Computed values

Calculations on MnRhZn2 (P4/mmm, No. 123) with DFT-PBEsol yield a crystallographic density D_x of 8.983 g/cm^3, an average nearest-neighbor distance of 2.652 angstrom, an a of 3.792 angstrom, a c lattice constant of 3.709 angstrom and an average nearest-neighbor distance around Rh (CN = 12) of 2.662 angstrom.

Calculations on ZrSnS4 (I-4, No. 82) with DFT-PBEsol yield an elastic stiffness constant C44 of 9.14 GPa, a max. Γ phonon freq. (computed cell) of 368.1 cm^-1, a Poisson's ratio (Hill) of 0.268, a v_L (polycrystal) of 2.325 km s⁻¹, a S-wave velocity of the polycrystalline material of 1.309 km s⁻¹ and a Debye temperature from elastic constants of 143.0 K.

Calculations on LaRuIrAsSi (P4mm, No. 99) (2/2 SL) with DFT-PBEsol yield a formation energy of -0.89 eV atom⁻¹.

Calculations on Nb5RuSiGe (P-4m2, No. 115) (2/2 SL) with DFT (r2SCAN) yield a formation energy of -0.47 eV atom⁻¹.

Calculations on Sr2Fe2BiAsN (Cm, No. 8) (1/1 SL) with PET-OMat-S (machine-learned potential) (remark: not the ground state) yield a Voigt–Reuss–Hill shear modulus of 28.34 GPa, an E_Hill of 72.29 GPa, a max. Γ phonon freq. (computed cell) of 789.5 cm^-1, a Poisson's ratio (Hill) of 0.276, a v_L (polycrystal) of 3.722 km s⁻¹ and a S-wave velocity of the polycrystalline material of 2.072 km s⁻¹.

With hybrid DFT (HSE06), we obtain for ZrHfCrSe (Amm2, No. 38) (1/1 SL) a calculated VBM–CBM gap of 0.00 eV.

Calculations on VCr2 (Fd-3m, No. 227) with DFT-PBEsol yield a calculated VBM–CBM gap of 0.00 eV.

Calculations on Mg4RhNi2Ag (R-3m) with PET-OMat-S (machine-learned potential) yield a volume per atom of 15.4 A^3/atom.

With r²SCAN+rVV10, we obtain for RbTlF2 (Pmmn, No. 59) (2/2 SL) (remark: doubtful) an electron effective mass of 0.53 m_0.

Calculations on CuCo2Sn (P4/mmm) with DFT-PBEsol yield a volume per atom of 12.6 A^3/atom.

With hybrid DFT (HSE06), we obtain for Pt4NiCu3 (P4/mmm) a D(E) averaged from about 0.4 eV below to about 0.4 eV above E_F of 0.440 states/eV per atom, a spin polarization near the Fermi level of -11.59 % and a largest single-site spin moment (m_max) of 1.334 μB.

With DFT-PBEsol, we obtain for ordered MgSn0.5Ge0.5O3 (Amm2, No. 38) (2/2 SL) a strong-absorption onset (α = 10 μm⁻¹) of 4.021 eV, a reflectance at 589 nm of 13.33 %, a RI at 589 nm of 2.150, an imaginary refractive index (589 nm) of 0.000, a RI at 193 nm of 2.362 and an imaginary refractive index (193 nm) of 0.492.